First-principles data

According to transition-state theory on rev-vdW-DF2//r2SCAN+rVV10, (cyclopentadienyl)tris(dimethylamido)hafnium adsorbed on a full inhibitor layer of butyl(dimethylamino)dimethylsilane (bound by SiMe2(nBu)(NMe2) + H* → SiC6H15* + C2H7N; 2.1 per nm²) on amorphous SiO2 surface with an OH density of 4.1 nm⁻² (1.45 nm² supercell, gas pressure 10 Pa) (remark: not checked against measurements; one patch of a glass that a learned potential made; the slab has a lower form; with estimated vibrations) has a log10 θeq of the intact molecule at 250 °C, neglecting reactions of -9.3. According to transition-state theory on HSE06-D3(BJ)//r2SCAN+rVV10, trimethylgallium adsorbed on amorphous HfO2 with 6.7 OH per nm² (1.19 nm² cell, gas at 10 Pa) (remark: not checked against measurements; one patch of a glass that a learned potential made) has a log10 θeq of the intact molecule at 250 °C, neglecting reactions of -2.8. At the transition-state theory on optB88-vdW//r2SCAN+rVV10 level, H2 adsorbed on a full inhibitor layer of 1,2,4-triazole (bound by triazole + OH* → C2H2N3* + H2O; 2.7 per nm²) on amorphous Al2O3 surface with an OH density of 7.2 nm⁻² (1.11 nm² supercell, gas pressure 10 Pa) (remark: r2SCAN+rVV10 missed its lab check on layers' densities and losses; one patch of a glass that a learned potential made; the slab has a lower form) shows a log10 θeq of the intact molecule at 250 °C, neglecting reactions of -9.2. At the transition-state theory on rev-vdW-DF2//r2SCAN+rVV10 level, MoO2Cl2 adsorbed on a full inhibitor layer of aniline (bound by aniline → C6H6N* + ½ H2; 2.0 per nm²), less one molecule per cell, on bare W(110) (1.48 nm² cell, gas at 10 Pa) (remark: not checked against measurements; with estimated vibrations) shows a log10 θeq of the intact molecule at 400 °C, neglecting reactions of 0.0. According to transition-state theory on optB88-vdW//r2SCAN+rVV10, H2 adsorbed on a full inhibitor layer of iodoethane (bound by EtI → C2H5* + I*; 2.7 per nm²) on bare Cu(111) (1.48 nm² cell, gas at 10 Pa) (remark: r2SCAN+rVV10 missed its lab check on layers' densities and losses) has a log10 θeq of the intact molecule at 250 °C, neglecting reactions of -6.8. At the transition-state theory on optB88-vdW//r2SCAN+rVV10 level, dichlorobis(cyclopentadienyl)hafnium adsorbed on TiN(111) ending in a complete oxygen layer at the would-be nitrogen sites, with every third O atom bonded to H (0.93 nm² supercell, gas pressure 10 Pa) (remark: not checked against measurements) shows a log10 θeq of the intact molecule at 250 °C, neglecting reactions of -3.6. According to transition-state theory on rev-vdW-DF2//r2SCAN+rVV10, MoO2Cl2 adsorbed on a full inhibitor layer of 1,2-ethanedithiol (bound by ethanedithiol + NH2* → C2H5S2* + NH3; 3.4 per nm²) on amorphous Si3N4, surface groups: 4.3 NH2/nm² + 4.3 NH/nm² (1.16 nm² supercell, gas pressure 10 Pa) (remark: not checked against measurements; one patch of a glass that a learned potential made; the reference layer relaxed to a lower form; the slab has a lower form; with estimated vibrations) has a log10 θeq of the intact molecule at 400 °C, neglecting reactions of -10.1. At the transition-state theory on r2SCAN+rVV10 level, MoCl5 adsorbed on a full inhibitor layer of butanethiol (bound by BuSH → C4H9S* + ½ H2; 5.7 per nm²), less one molecule per cell, on bare Ru(0001) slab (1.57 nm² supercell, gas pressure 10 Pa) (remark: not checked against measurements; it binds more strongly between the inhibitors; the adsorbed precursor is ionized, so this holds only at about one per cell; with estimated vibrations) shows a log10 θeq of the intact molecule at 400 °C, neglecting reactions of 0.0. According to transition-state theory on rev-vdW-DF2//r2SCAN+rVV10, tricarbonyl(cycloheptatriene)molybdenum adsorbed on a full inhibitor layer of acetylacetone (enol) (bound by Hacac → C5H7O2* + ½ H2; 3.3 per nm²), less one molecule per cell, on bare Mo(110) slab (1.54 nm² supercell, gas pressure 10 Pa) (remark: not checked against measurements; with estimated vibrations) has a log10 θeq of the intact molecule at 250 °C, neglecting reactions of -4.5. At the transition-state theory on HSE06-D3(BJ)//r2SCAN+rVV10 level, MoO2Br2 adsorbed on Si(100) (2×1) reconstructed surface with every dimer atom capped by one H (1.18 nm² supercell, gas pressure 10 Pa) (remark: not checked against measurements) shows a log10 θeq of the intact molecule at 250 °C, neglecting reactions of -7.0. According to transition-state theory on rev-vdW-DF2//r2SCAN+rVV10, (ethylcyclopentadienyl)(pyrrolyl)ruthenium adsorbed on amorphous MoO3 with 4.1 OH/nm² (model of the native oxide on Mo) (1.46 nm² supercell, gas pressure 10 Pa) (remark: not checked against measurements; one patch of a glass that a learned potential made) has a log10 θeq of the intact molecule at 250 °C, neglecting reactions of -2.4. According to transition-state theory on optB88-vdW//r2SCAN+rVV10, tricarbonyl(trimethylenemethane)ruthenium adsorbed on a full inhibitor layer of (dimethylamino)trimethylsilane (bound by SiMe3(NMe2) + H* → SiC3H9* + C2H7N; 3.0 per nm²), less one molecule per cell, on hydroxylated m-ZrO2(-111) with 4.5 bridging OH/nm² (1.33 nm² supercell, gas pressure 10 Pa) (remark: not checked against measurements; with estimated vibrations) has a log10 θeq of the intact molecule at 250 °C, neglecting reactions of -4.0.